First-principles data

According to SevenNet-0 (machine-learned potential), TiZnLu₂O₆ in R3̄, #148 has a B0 of 124 GPa.
At the HSE level, W₂V₃ in R3̄m, #166 shows a B0 of 252 GPa.